| compound | symmetry | system | method | remark | result |
|---|---|---|---|---|---|
| isolated Ir adatom on Ir(111) with 0.25 ML of Ru substituted into the surface layer | - | - | transition-state theory on PBEsol with r²SCAN+rVV10's prefactor | not checked against measurements; the added element's arrangement is assumed | rate per path of hopping in the easiest direction (25 °C) 19000 s⁻¹; rate per path of hopping in the easiest direction (100 °C) 810000 s⁻¹; rate per path of hopping in the easiest direction (250 °C) 5.7e+07 s⁻¹; rate per path of hopping in the easiest direction (400 °C) 6.1e+08 s⁻¹ |
| gaseous Pd(allyl)H | - | name: (allyl)hydridopalladium | binary-encounter-Bethe (BEB) theory on Hartree-Fock orbitals with an ωB97M-V threshold | not checked against measurements; Hartree-Fock's electronic state may differ from DFT's | total electron-impact ionization cross section at 10 eV 0.385 Å²; total electron-impact ionization cross section at 12 eV 0.924 Å²; total electron-impact ionization cross section at 15 eV 2.36 Å²; total electron-impact ionization cross section at 20 eV 5.05 Å²; total electron-impact ionization cross section at 30 eV 8.97 Å²; total electron-impact ionization cross section at 50 eV 12.3 Å² |
| gas-phase dissociative ionization e⁻ + n-C5H12 → CH3CHCH2CH2CH3 + H⁺ + 2 e⁻ | - | parent molecule: pentane | CCSD(T)//ωB97X-D3(BJ) | - | thermochemical threshold energy at 0 K 17.79 eV |
| rhenium | P63/mmc, no. 194 | Co diffusing by the vacancy mechanism, substitutional on the Re site, paired with V_Re | optB86b-vdW on r²SCAN geometries | the same calculation in r2SCAN missed its lab check on differences between solutes | activation energy of diffusion with equilibrium vacancies 5.22 eV; activation energy of diffusion at a fixed vacancy concentration 1.88 eV |
| alpha-Al2O3 | R-3c | vacancy of Al, net spin 2 μB at charge +1 and 3 μB at charge 0, in a metastable form at charge 0 | hybrid DFT (HSE06) | - | transition level above valence band (+1/0) 1.18 eV; transition level below conduction band (+1/0) 6.93 eV |
| amorphous InGaZnO4 | - | In atom (bonded to 5 O; to 6 O without the defect; 2.53 Å from the defect) at an O vacancy (charge +2; the missing O was bonded to 2 In, 1 Ga and 1 Zn; nearest metals Zn at 2.5 Å, In at 2.5 Å, Ga at 2.7 Å, In at 2.8 Å and Zn at 3.1 Å) | LAK on r²SCAN geometries | such values missed their lab check, which had only other elements; a learned potential made the glass | quadrupole coupling C_Q of ¹¹⁵In 301 MHz |
| gaseous GeCl3(NEtMe) | - | name: trichloro(ethylmethylamino)germane | ωB97M-V without VV10//ωB97X-D3(BJ) | - | dipole moment 2.80 D |
| initially bare MgO(100), after adsorbing 2.8 HCl per nm² | - | 1.41 nm² cell | r²SCAN+rVV10 | a rebuilt layer, which a real surface needn't reach | mean Bader charge before the modification (surface O bonded to 1 H of the added atoms) -1.74 e; mean Bader charge after the modification (surface O bonded to 1 H of the added atoms) -1.52 e; mean length of the intact back bonds to Mg before the modification (surface O bonded to 1 H of the added atoms) 2.104 Å; mean length of the intact back bonds to Mg after the modification (surface O bonded to 1 H of the added atoms) 2.150 Å |
| unsupported (001) nanosheet comprising 6 cationic layers of orthorhombic Pca21-HfO2 | - | polar direction c, strained +3% along both in-plane directions, no surface passivation, sides designated by the polarization of the bulk-truncated slab | PBEsol on r²SCAN+rVV10 geometries | not checked against measurements | energy of the equally strained crystal that it was cut from relative to the bulk monoclinic (P21/c) phase without strain 139.6 meV per cation |
| gaseous CoS2 | - | name: cobalt disulfide | B2GP-PLYP-D3(BJ)//ωB97X-D3(BJ) | the doublet is spin-contaminated, so the true gap may differ much; a ground state's spin is unsure | electronic energy of the doublet relative to the sextet 0.02 eV |
| wolfram | Im-3m, no. 229 | freestanding 1.7-nm-diameter nanowire oriented along the [100] direction, 45-atom repeat unit, axial transport at 300 K | DFT (r2SCAN) | not checked against measurements; the k-mesh may miscount a channel | ballistic conductance 25.4 G₀; ballistic conductance per cross-sectional area 0.868 ×10¹⁵ S/m²; ratio to the bulk's ballistic conductance per area 0.992; ratio to the bulk's conductivity (at the same constant relaxation time) 0.539 |
| hydroxylated hexagonal La2O3(0001), with 10.0 OH per nm² | - | surface O atom (bonded to H and 2 La, and to Hf of the adsorbate; level with the adsorbate-free surface's top heavy atom) beside the adsorbed product of the step O-H* + O-Hf(NMe2)3* → (O)2Hf(NMe2)2* + HNMe2 (earlier: Hf(NMe2)4 binds at O-H and loses NMe2 as HNMe2), coverage 0.83 per nm² | HSE06 ΔSCF on r²SCAN+rVV10 geometries | its lab check passed, but had no case like this; one of several forms of this termination; the surface is metastable, as it has a lower form; the product may have lower forms; a little less sure, as it converged slowly | core-level O 1s binding energy (from the vacuum level of the adsorbate-free surface, calibrated to one measured line) 534.85 eV |
| H3O⁺-assisted hydrolysis of Ga(OH)2(H2O)–SbH2 (a cluster mimicking GaSb) at the Ga–Sb bond in water | - | hydrolysis in 1 M etchant with 3 extra explicit solvent waters | r²SCAN-D4/SMD//B3LYP-D4 | this method missed its lab check; the metal has fewer neighbors than in many solids, so may react far more easily than its film; the metal may hold too few waters; ωB97M-V's barriers on metals are below measured ones | Gibbs energy barrier at 25 °C (largest rise from the reactants or any minimum reached first) 88.1 kJ/mol; log10 of the Eyring rate per bond in s⁻¹ (25 °C, 1 mol/L of etchant) -2.6 |
| unsupported (100) nanosheet comprising 4 cationic layers of orthorhombic Pca21-ZrO2 | - | c-axis polarization, 2 H2O added to each side of the slab, in-plane cell area 26 Å² | r²SCAN+rVV10 | not checked against measurements | change from the bulk in the spacing between cation layers 1 and 2 (counted from the surface, mean of both faces) 1.0 %; change from the bulk in the spacing between cation layers 2 and 3 (counted from the surface, mean of both faces) 0.5 % |
| free-standing TiO2(001) thin film (rutile, P42/mnm, 10 cation layers) | - | 2×2 slab, coverage of 2 H2O per 84 Å² on each face | r²SCAN+rVV10 | not checked against measurements; sensitive to the arrangement of H; the k-mesh can miss a band edge | electron affinity (from the bulk band edge, mean of both faces) 4.84 eV |
| α-quartz silicon(IV) oxide | - | K at an interstitial site neighboring Ge at the Si position, in the q = +1 charge state | DFT (r2SCAN) | - | Bader charge of Si (one atom 4.4 Å from the defect's centre) 3.26 e |
| substitutional Pd at a site 2.1 Å below the Mo(110) surface | - | - | r²SCAN+rVV10 on rescaled rev-vdW-DF2 geometries | the same calculation in rev-vdW-DF2 missed its lab check on pure metals | substitution energy (Pd taken from solid Pd, Mo returned to solid Mo) 0.95 eV; segregation energy (from the like site 4.4 Å deep, negative if this site is favored) 0.01 eV |
| amorphous In-Ga oxide (In:Ga = 3:1) | - | In atom (bonded to 4 O; to 5 O without the defect; 2.63 Å from the defect) at an O vacancy holding one H (charge +1; as H on metal; the missing O was bonded to 2 In and 1 Ga; nearest metals Ga at 1.8 Å, In at 2.6 Å, In at 2.6 Å, Ga at 2.9 Å and In at 3.6 Å) | LAK on r²SCAN geometries | such values missed their lab check, which had only other elements; a learned potential made the glass | quadrupole coupling C_Q of ¹¹⁵In -335 MHz |
| reaction Si2H6* → 2 SiH3* on Si-terminated tetragonal MoSi2(112) precovered with 7.3 O per nm² | - | A = 1.24 nm² | harmonic transition-state theory on RPBE//rev-vdW-DF2 | the surface itself rearranges; the layer rearranges into a lower form than its reference; the layer has a lower arrangement that the search missed; counts from the reactant's rearranged layer; may include a further rebuilding of the surface; DFT didn't follow the whole path | log10 of the backward rate constant in s⁻¹ (300 °C, per site at unit coverages) -8.4 |
| O-precovered Rh(111) (11.9 O per nm²) with adsorbed H2 | - | A = 1.01 nm² | rev-vdW-DF2 | this method missed its lab check on clean surfaces; it may split as it lands | change in adsorption energy from the clean surface (positive if weaker) 0.37 eV |
| SiH3SiH2(ads) on NiSi(111) (Ni/Si-terminated, precovered with Cp at 1.9 × 10¹⁴ cm⁻²) | - | A = 1.54 nm² | r²SCAN+rVV10//rev-vdW-DF2 | the same calculation in rev-vdW-DF2 missed its lab check on clean surfaces; the clean surface's cell may differ in width | change in adsorption energy from the clean surface (positive if weaker) -0.04 eV |
| 4H-carborundum | - | Be at the C position, polytype 4H, site C(k), defect charge +4, Be relaxed off-site (akin to interstitial + adjacent vacancy), defect density 1e20 cm^-3, scattering by free carriers excluded, direction-averaged | PBEsol (partly with r²SCAN force constants) + T-matrix and Boltzmann transport | the same calculation in r2SCAN missed its lab check on dopants that give free carriers; the defect's scattering is probably a little low; from a small supercell, whose images affect the defect strongly | reduction of the lattice thermal conductivity at 300 K 59 %; added thermal resistivity at 300 K 3.3 m K/kW |
| gas-phase dissociative ionization e⁻ + BMeCl → BCl⁺ + CH3 + 2 e⁻ | - | - | PBE0-D3(BJ)//ωB97X-D3(BJ) | not checked against measurements | thermochemical threshold energy at 0 K 12.75 eV |
| TiN(111) + 1 ML O (next-layer N sites) + 1/3 ML H (on O) | - | reaction Mo(CO)6 → Mo(CO)5* + CO, 0.93 nm² surface unit cell, gas-phase pressure of 10 Pa | transition-state theory on r²SCAN+rVV10 | this method missed its lab check on sticking probabilities; the saddle may be that of another motion | Arrhenius activation energy of the reaction from the adsorbed state (250 °C) 1.31 eV; log10 of the prefactor of the reaction from the adsorbed state in s⁻¹ (250 °C) 13.2; log10 of the rate constant of the reaction from the adsorbed state in s⁻¹ (250 °C) 0.6; log10 of the reverse rate constant in s⁻¹ (250 °C) 4.4; log10 of the reaction probability per collision (250 °C) -12.3 |